First-principles data

Task: estimate the TASK result for H_i near the HfO2/InP(001) interface with In termination (4.3 Å into the amorphous HfO2 from interface 1, the upper cation-terminated (001) face of InP against HfO2, bonded to 1 O at charge +1, bonded to 3 Hf at charge -1) (remark: one site in one model; shallow levels aren't counted; includes a wider rearrangement of the stack).
Answer: equilibrium defect charge state across the full band gap of InP 1 e